diindium triselenide (Imm2) by r²SCAN+rVV10 -> ⟨V_Bader⟩(In) 21.0 Å^3, ⟨V_Bader⟩(Se) 34.4 Å^3
Sc₇Sb (Fm3̄m) by r²SCAN -> DOS at the Fermi level 0.97 per eV per atom
IrTi₃N (Imma) by r²SCAN -> DOS at the Fermi level 0.34 per eV per atom
AlInAuCa (Cmc2₁) by r²SCAN -> unscreened Drude plasma frequency ħω_p 4.51 eV, minimum principal-axis bare plasma energy ħω_p,min 4.01 eV, first (lowest) plasmon energy 12.20 eV, plasmonic FOM (−Re ε/Im ε) at 633 nm 0.04, α_s (opaque sample) 41 %, luminous transmittance of a 10 nm thick film 21 %
ZnPt₄Pd₄ (I4/mmm) by r²SCAN -> interband part of Im ε(ω) at a photon energy of 0.5 eV 122, interband part of Im ε(ω) at a photon energy of 0.75 eV 70, interband part of Im ε(ω) at a photon energy of 1 eV 48, interband part of Im ε(ω) at a photon energy of 1.25 eV 35, interband part of Im ε(ω) at a photon energy of 1.5 eV 29, interband part of Im ε(ω) at a photon energy of 2 eV 20
lithium tungsten oxide (R3̄) by r²SCAN -> rate of change of the band gap with pressure -10.6 meV/GPa, computed change in band gap per unit volumetric strain 0.49 eV, computed hydrostatic deformation potential of the lowest direct gap (dE/d ln V) 0.48 eV, bulk modulus −V(∂P/∂V) 46.5 GPa
PaCe₃Li₃S₈ (R3̄m) by r²SCAN -> size of the spin moment per cerium atom with spin-orbit interaction included 1.00 Bohr magnetons, size of the spin moment per protactinium atom with spin-orbit interaction included 0.75 Bohr magnetons, net spin magnetisation including spin-orbit coupling 3.90 μB per formula unit
K3TiCl6 (P21/c) by r²SCAN+U+rVV10 -> potassium 3p occupation number per atom 6.0, centroid of the occupied K 3p PDOS (E_VBM = 0) -12.92 eV, titanium 3d occupation number per atom 2.4, chlorine 3p occupation number per atom 5.6, centroid of the occupied Cl 3p PDOS (E_VBM = 0) -2.92 eV
potassium binoxalate (P2₁/c) by r²SCAN+rVV10 -> magnitude of C_Q(H) 0.097 MHz, maximum hydrogen nuclear quadrupole resonance (NQR) frequency 0.078 MHz
NbSrSi₂O₇ (C2) by r²SCAN -> effective mass of holes at an angle of 25° to [101] 9.8 m_e, b-axis hole effective mass 35 m_e
Sc2ZnAl3 (Fmmm) by r²SCAN -> Bader partial charge averaged over Sc sites 1.38 e, Bader partial charge averaged over Zn sites -1.55 e, Bader partial charge averaged over Al sites -0.40 e
In₃AsS₂ (Immm) by r²SCAN -> volume 22.5 Å³/atom
C6H8Cl4N4Pd (P21/c) by r²SCAN+rVV10 -> rate of change of the band gap with pressure -21.3 meV/GPa, computed change in band gap per unit volumetric strain 0.41 eV, computed hydrostatic deformation potential of the lowest direct gap (dE/d ln V) 0.36 eV, bulk modulus −V(∂P/∂V) 19.0 GPa
AlAgSeS (Cc) by r²SCAN -> Se-site V_zz -11.2 ×10²¹ V/m², η of the EFG at Se 0.80, S-site V_zz -4.40 ×10²¹ V/m², η of the EFG at S 0.92, magnitude of C_Q(S) 7.38 MHz, maximum sulfur nuclear quadrupole resonance (NQR) frequency 4.18 MHz
Ba3Sr12La (P4/mmm) by r²SCAN -> enthalpy of formation 0.03 eV/atom
Au₂Pd₅V (I4/mmm) by r²SCAN -> B_0 176 GPa
InIrLa (P6̄2m) by r²SCAN -> lanthanum 5d occupation number per atom 2.2, normalized first moment of the occupied La 5d projected density of states about E_F -2.57 eV, lanthanum 4f occupation number per atom 0.2, normalized first moment of the occupied La 4f projected density of states about E_F -1.72 eV, iridium 5d occupation number per atom 8.1, normalized first moment of the occupied Ir 5d projected density of states about E_F -2.20 eV
ZnCd₄O₅ (I4) by r²SCAN -> basal-plane hole effective mass 0.89 m_e, hole effective mass along c 2.4 m_e
Fe₄Cs₇Te₈ (Cc) by r²SCAN+rVV10 shifted to the HSE06 gap -> computed optical absorption onset relative to E_g 0.03 eV, photon energy hν at the 10 per micron onset of direct absorption 1.98 eV, α at 589 nm (direct transitions only) 11 per μm, theoretical maximum power conversion efficiency of a 0.5 μm thick solar cell from direct absorption 30.8 %
Sc₂O₂Se (P6₃/mmc) by r²SCAN -> magnitude of C_Q(O) 1.27 MHz, maximum oxygen nuclear quadrupole resonance (NQR) frequency 0.381 MHz, Se-site V_zz 5.92 ×10²¹ V/m², η of the EFG at Se 0.00
Zn₂MgLa₄ (R3̄m) by r²SCAN -> ⟨V_Bader⟩(La) 30.5 Å^3, ⟨V_Bader⟩(Mg) 19.1 Å^3, ⟨V_Bader⟩(Zn) 33.1 Å^3
MgCaBaSe₃ (Cmcm) by r²SCAN+rVV10 shifted to the HSE06 gap -> long-wavelength index of refraction 2.24, ion-clamped dielectric constant 5.01, n(589 nm) 2.35, long-wavelength refractive-index anisotropy 0.012, birefringence at 589 nm 0.012, reciprocal dispersive power 15
chromous phosphate (P2₁/c) by r²SCAN+U -> shear elastic modulus 45.9 GPa, elastic modulus (E) 120 GPa, Poisson coefficient 0.31, calculated density 3.75 g/cc, bulk modulus −V(∂P/∂V) 103 GPa, A^U 0.99
Cs₃SiS₃ (C2/m) by r²SCAN+rVV10 -> computed smallest direct gap 3.00 eV